DFT results

Task: estimate the BEEF-vdW result for the (110) facet of AlMn₅Nb₄ (space group No. 123) (8.6-Å-thick slab).
Answer: net magnetic moment μ 0.4 μ_B/atom

Task: estimate the DFT-HSE06 result for a neutral Bi vacancy in SrBi2O6 (space group P63/mcm) (36-atom cell).
Answer: theoretical maximum gap around the Fermi energy 1.016 eV, theoretical energy gap between occupied and unoccupied states 1.016 eV, net spin magnetization integrated over the cell 5 Bohr magnetons and highest spin magnetic moment among all atomic sites 0.792 Bohr magnetons
In the lab, undoped SrBi2O6 (P-31m) shows an optical gap of 2.0 eV (diffuse reflectance).

Q: What does DD-r2SCANH give for Si_O in rock-salt strontium oxide (space group No. 225) (on 1 of 16 sublattice sites)?
A: The theoretical energy gap between occupied and unoccupied states is 0.000 eV, the net spin magnetization integrated over the cell is 2 Bohr magnetons and the highest spin magnetic moment among all atomic sites is 0.525 Bohr magnetons.

Task: estimate the SOGGA result for a slab cut parallel to the (110) plane of IrMnCrSi (thickness ≈ 8 Å, Ti substituted for the outermost Cr) (remark: doubtful).
Answer: electronic density of states near the Fermi level (within about 0.2 eV) 0.807 states/eV per atom, spin polarisation of the electronic states near the Fermi level 6.87 % and highest spin magnetic moment among all atomic sites 2.898 Bohr magnetons

Q: What does DFT-HSE06 give for MoKCs₂Br₆ (space group No. 225)?
A: The electron effective mass m* is 0.67 m₀.

Q: What does r2SCAN-L give for Nb_Pt (site 5 of 5) in Pt₅Se₉Te (space group No. 1) (on 1 of 10 sublattice sites) (remark: doubtful: it includes the strain energy of another functional's geometry)?
A: The substitution energy is -0.7 eV.

Q: What does MEAM (force field) give for the (10-11) facet of Ni₇Ti₆ (space group No. 166) (12.1-Å-thick slab)?
A: The surface energy σ is 2.8 J/m^2.

Q: What does DFT-r2SCAN give for the (110) facet of AgPd₄ (space group No. 71) (9.0-Å-thick slab)?
A: The theoretical E_gap is 0.0 eV.

Task: estimate the HISS result for Zn₃Cd₂Te₅ (space group No. 8).
Answer: theoretical maximum gap around the Fermi energy 2.190 eV and theoretical energy gap between occupied and unoccupied states 2.190 eV
In experiments on Cd0.4Zn0.6Te (alloy, zinc blende, F-43m), the optical gap is 1.7 eV (film, direct; thermally evaporated, annealed at 400 C in Ar, UV-VIS-NIR spectroscopy).

Task: estimate the PBEsol+D3(BJ) result for V_Ga⁰ in Al₃GaP₄ (space group No. 25) (in-plane biaxial strain of -0.75%, (100) orientation (pseudocubic {110}), 32-atom simulation cell) (remark: doubtful: the moment doesn't fit the electron count, so bands are partly filled on this k-mesh).
Answer: net spin magnetization integrated over the cell 1.885 Bohr magnetons and highest spin magnetic moment among all atomic sites 0.139 Bohr magnetons

Task: estimate the DFT-PBEsol result for the (001) surface of Au5Cu6Zn (space group Immm) (11.8 Å film).
Answer: theoretical E_gap 0.0 eV

Q: What does DFT-HSE06 give for Cu_Cd in ZnCdMg₂O₄ (space group No. 121) (on 1 of 8 sublattice sites) (remark: doubtful)?
A: The theoretical maximum gap around the Fermi energy is 2.875 eV.

Task: estimate the DFT-HSE06 result for InZnCaBa (space group No. 216).
Answer: electronic density of states near the Fermi level (within about 0.4 eV) 0.635 states/eV per atom

Q: What does r2SCAN+SOC give for Zn₆Zr₃HfSc₂ (space group No. 107) (remark: doubtful: it includes the strain energy of another functional's geometry)?
A: The mixing enthalpy with respect to P4/mmm ScZr₂Zn₃ and P4/mmm ScHf₂Zn₃ is -0.076 meV atom⁻¹.

Q: What does optB86b-vdW give for the (010) facet of HgCd₂Se₂Te (space group No. 44) (11.1-Å-thick slab) (remark: doubtful: it includes the strain energy of another functional's geometry)?
A: The surface energy σ is 0.4 J/m^2.

Task: estimate the HISS result for Hf substituting for Ti in SnB2TiO6 (space group R-3) (1 in 4).
Answer: theoretical maximum gap around the Fermi energy 3.862 eV and theoretical energy gap between occupied and unoccupied states 3.862 eV

Q: What does r2SCAN+D3(BJ) give for Sb₈Se₃ (space group No. 12)?
A: The lattice constant a is 7.272 Å, the lattice parameter b is 4.199 Å and the lattice parameter c is 21.17 Å.

Q: What does DFT-HSE06 give for CuNaK₂F₆ (space group No. 225) (remark: not the ground state)?
A: The highest spin magnetic moment among all atomic sites is 1.248 Bohr magnetons.

Task: estimate the DFT-PBEsol result for Rh3CuGa4 (space group I4/mmm).
Answer: volume 13 Å^3/atom

Q: What does DFT-HSE06 give for a slab cut parallel to the (110) plane of Ru₃MoSi₂ (thickness ≈ 8 Å, indices referred to the ordered cell, Ni substituted for the outermost Ru)?
A: The workfunction is 4.6 eV.

Q: What does DFT-r2SCAN give for a slab cut parallel to the (110) plane of Bi₄CuAu₅ (thickness ≈ 12 Å, P substituted for the outermost Bi)?
A: The workfunction is 4.7 eV.

Task: estimate the DFT-r2SCAN result for Sc4IrRh3Pt4Zn4 (space group P-43m).
Answer: formation energy -0.9 eV per atom

Task: estimate the DFT-PBEsol result for Ge₃Ga₂Si₃₁ (space group No. 42) (dopants on mutually distant sites) (remark: doubtful).
Answer: energy change ΔE on forming the pair from isolated defects 0.059 eV

Task: estimate the r2SCAN+rVV10 result for the (100) facet of MnMg₃O₄ (space group No. 139) (6.4-Å-thick slab) (remark: not the ground state; doubtful: it includes the strain energy of another functional's geometry).
Answer: surface energy σ 1.1 J/m^2

Task: estimate the DFT-HSE06 result for the (100) facet of CsClF₂ (space group No. 12) (12.5-Å-thick slab).
Answer: VBM depth below vacuum 7.8 eV

Task: estimate the DFT-r2SCAN result for Se_Ga in spinel zinc gallate (space group No. 227) (on 1 of 8 sublattice sites).
Answer: net spin magnetization integrated over the cell 1 Bohr magnetons and highest spin magnetic moment among all atomic sites 0.353 Bohr magnetons

Q: What does DSH give for Hg_Ga in delafossite copper gallium oxide (space group No. 166) (14.3% Hg-doped)?
A: The net spin magnetization integrated over the cell is 1 Bohr magnetons.

Task: estimate the DFT-r2SCAN result for Ge substituting for B (site 1 of 2) in Ga2AlB2As5 (space group Cm) (1 in 12) (remark: doubtful).
Answer: substitution energy 0.3 eV

Task: estimate the DFT-HSE06 result for the (110) facet of Ag₄HfMg₅ (space group No. 123) (8.9-Å-thick slab).
Answer: workfunction 3.9 eV

Task: estimate the DFT (LDA) result for Ba_Fr (next to 3 Cl and 3 H) in Fr₃HCl₂ (space group No. 164) (on 1 of 12 sublattice sites) (remark: doubtful: the cell, or its vacuum, may be too small for this result).
Answer: theoretical maximum gap around the Fermi energy 2.148 eV and theoretical energy gap between occupied and unoccupied states 0.000 eV

Q: What does DFT-r2SCAN give for Au_Zn (4-fold site) in Ga₄Zn₃ScLa₂ (space group No. 21) (on 1 of 9 sublattice sites)?
A: The lattice constant a is 6.111 Å, the lattice parameter b is 6.125 Å, the lattice parameter c is 11.05 Å, the ⟨dNN⟩ (dopant site, 4-fold coordination) is 2.761 Å and the ΔV/V (per-atom volumes) is -0.005 %.

Q: What does GAM give for the (010) facet of Pd₂ZrSi₂ (space group No. 36) (11.2-Å-thick slab) (remark: doubtful: it includes the strain energy of another functional's geometry)?
A: The surface energy σ is 1.7 J/m^2.